FeRh5Ir2 (I4/mmm) by r2SCAN → states at the Fermi level 0.91 per eV per atom